Calculated properties

Crystal & Case & Method & Bader effective charge of carbon in the ground state [e] & Atoms-in-molecules (AIM) charge on C with the core vacancy present and its charge counted [e] & Number of electrons gained by the adsorbate on core-hole formation from Bader analysis, which overestimates the charge transfer \\
\hline
α-cristobalite SiO2(101) with 4.9 single silanols per nm² & C atom (in a molecule with no bond to the surface; bonded to 2 H, C and Si) of intact adsorbed (3-aminopropyl)triethoxysilane, coverage 0.61 per nm² & r²SCAN on r²SCAN+rVV10 geometries & -0.72 & -1.36 & 0.05 \\
clean Ru(0001) surface & C atom (bonded to 2 F and C, and to Ru of the surface; C-F 1.35 to 1.36 Å, C-C 1.44 Å, C-surface Ru 2.07 Å) of intact adsorbed hexafluorobutadiene, θ = 0.99 nm⁻² & r²SCAN on r²SCAN+rVV10 geometries & 1.09 & 0.18 & 0.89 \\